* cesium yttrium copper bromide Cs2YCuBr6 [Fm-3m]: r²SCAN r2SCAN gap without SOC 2.67 eV
* BaSbF5 [Pbcm]: r²SCAN r2SCAN gap without SOC 5.28 eV
* cesium magnesium cadmium fluoride Cs3Mg2CdF9 [P-3m1]: r²SCAN r2SCAN gap without SOC 6.08 eV
* Br2Ca2O5Ti2 [I4/mmm]: r²SCAN r2SCAN gap without SOC 2.50 eV
* sodium lithium chloride Na5Li3Cl8 [R-3m]: r²SCAN r2SCAN gap without SOC 6.29 eV
* F13RbSb4 [I4/m]: r²SCAN r2SCAN gap without SOC 5.22 eV
* YTaRh2Sb2 [Pmn21]: r²SCAN r2SCAN gap without SOC 0.97 eV
* MgO5Te2 [Pbcn]: r²SCAN r2SCAN gap without SOC 2.74 eV
* C15H14BrNO4 [P1]: r²SCAN r2SCAN gap without SOC 4.57 eV
* potassium lithium oxide KLiO [Pnma]: r²SCAN r2SCAN gap without SOC 3.30 eV
* Rb3LiCr2O8 [P-3m1]: r²SCAN r2SCAN gap without SOC 3.30 eV
* C10H11ClO4S [P2_1]: r²SCAN r2SCAN gap without SOC 4.21 eV
* Cs2O9P2U [Pmmn]: r²SCAN r2SCAN gap without SOC 2.53 eV
* bismuth chromium oxide Bi6Cr2O15 [Ccc2]: r²SCAN r2SCAN gap without SOC 2.53 eV
* BaAg2SiSeS3 [Cm]: r²SCAN r2SCAN gap without SOC 1.25 eV
* sodium thallium chloride NaTlCl3 [R3]: r²SCAN r2SCAN gap without SOC 2.15 eV